{"compound": "C16H14N4O4", "space_group": "P21/c", "method": "r2SCAN+rVV10", "2p orbital population per C atom (occupied states)": 2.6, "centre of gravity of the occupied C 2p states with respect to the top of the valence band [eV]": -4.51, "1s orbital population per H atom (occupied states)": 0.6, "centre of gravity of the occupied H 1s states with respect to the top of the valence band [eV]": -5.36, "2p orbital population per O atom (occupied states)": 4.7, "centre of gravity of the occupied O 2p states with respect to the top of the valence band [eV]": -2.88}
{"compound": "Mg4NiRh3", "space_group": "R-3m", "method": "r²SCAN", "second-order elastic constant C11 [GPa]": 215, "second-order elastic constant C12 [GPa]": 79.8, "second-order elastic constant C13 [GPa]": 67.7, "second-order elastic constant C33 [GPa]": 228, "second-order elastic constant C44 [GPa]": 54.2, "second-order elastic constant C14 [GPa]": -16.8}